{"formula": "Ca2Ir3AuGa4", "sg": "P-4m2", "xc": "r2SCAN", "bulk modulus [GPa]": 124}